Calculated properties

Within r²SCAN+rVV10, monoclinic Y$_3$In$_2$Te$_6$ [C2/m] is found to have an imaginary part of the interband dielectric function at 0.5 eV of 3.2, an imaginary part of the interband dielectric function at 0.75 eV of 2.4, an imaginary part of the interband dielectric function at 1 eV of 2.0, an imaginary part of the interband dielectric function at 1.25 eV of 3.2, an imaginary part of the interband dielectric function at 1.5 eV of 2.4 and an imaginary part of the interband dielectric function at 2 eV of 3.3.